Computed values

Formula	Space group	Functional	Average volume per atom [Å3/atom]
Hg2CdSeTe2	P3m1	PET-MAD-S 1.6 (machine-learned potential)	33.4